Crystal  Symmetry  System  Theory  Remark  Formation enthalpy [eV]
rock-salt HfN  Fm-3m  neutral O interstitial, 32-atom cell, N-rich  GGA-PBEsol  doubtful: it includes the strain energy of another functional's geometry  -0.7
orthorhombic CdInGaO4  Imma, orthorhombic  neutral missing In atom (V(In)), relative to the pure elements, supercell of 28 atoms  PET-OMat-S (machine-learned potential)  -  8.0
tetragonal CrN  I4/mmm, tetragonal  neutral missing Cr atom (V(Cr)), supercell of 32 atoms, under chromium-rich conditions  GGA-PBE  doubtful: it includes the strain energy of another functional's geometry  0.9
rhombohedral Mg3Zn2O5  R-3m, rhombohedral  neutral missing Zn atom (V(Zn)), relative to the pure elements, supercell of 40 atoms  GGA-PBE  doubtful: it includes the strain energy of another functional's geometry  4.5
trigonal HfWCN  P3m1, trigonal  neutral C-on-N antisite defect (C(N)), relative to the pure elements, supercell of 36 atoms  GGA-PBE  -  1.7
orthorhombic Sr2Ca2Sb2O  Imm2, orthorhombic  neutral missing O atom (V(O)), relative to the pure elements, supercell of 35 atoms  r2SCAN meta-GGA  doubtful: it includes the strain energy of another functional's geometry  6.6
rhombohedral Ge3Si3N8  R3, rhombohedral  neutral missing Si atom (V(Si)), relative to the pure elements, supercell of 28 atoms  RPBE  doubtful: it includes the strain energy of another functional's geometry  8.9
stannite Cu2CdGeSe4  -  neutral Ge-on-Cd antisite defect (Ge(Cd)), relative to the pure elements, supercell of 32 atoms  optB88-vdW  doubtful: it includes the strain energy of another functional's geometry  1.3
graphite (C)  P6_3/mmc, hexagonal  neutral H at an interstitial site (H(i)), relative to the pure elements, supercell of 48 atoms  TPSS  doubtful: it includes the strain energy of another functional's geometry  1.6
Ga3PAs2  P3m1  neutral P vacancy, 24-atom cell, from the pure elements  MACE-MPA-0+D3(BJ) (machine-learned potential)  -  2.7
WMoTe4  P-6m2  neutral Te-on-Mo antisite, 24-atom cell, from the pure elements  rev-vdW-DF2  -  3.2
rhombohedral Li2NbBiO6  R3, rhombohedral  neutral Bi-on-Nb antisite defect (Bi(Nb)), relative to the pure elements, supercell of 40 atoms  r2SCAN meta-GGA  doubtful: it includes the strain energy of another functional's geometry  6.9